r2SCAN predicts that Fe2TiGa (Fm-3m) has an E_f of -0.19 eV per atom.
HSE06 predicts that tetragonal ZnSO4 (I-4) has a N_v*K* (electrons, HSE06) of 1, a m_e* (HSE06, lightest direction) of 0.57 m0, a m_e* (HSE06, heaviest direction) of 0.61 m0, an assured Fermi surface complexity factor for electrons from HSE06 of 1, an assured electron density-of-states effective mass (HSE06) of 0.59 m0 and a minimum vertical separation between the two lowest conduction bands near the CBM (HSE06, up to 5 eV) of 3.62 eV.
r2SCAN gives orthorhombic barium manganese oxide (Ba2MnO4) (Pnma) a compression modulus of 72 GPa.
HSE06 predicts that orthorhombic cesium magnesium sulfide (Cs2MgS3) (Pbcm) has a theoretical band gap of 3.15 eV.
r2SCAN gives orthorhombic W-Mn-Al compound W8MnAl (Cmmm) an atomic volume of 15.5 Å³ per atom.
r2SCAN+rVV10 predicts that Ba2CuSi3 (P6/mmm) has a compression modulus of 61 GPa.
r2SCAN+rVV10 predicts that trigonal Cs2Hf4Ti3C14Te6Se6 (P3) has an E_f of -0.71 eV per atom.
r2SCAN+rVV10 predicts that monoclinic ordered Mg0.2Zn0.8O (P2_1) has an atomic volume of 11.7 Å³ per atom.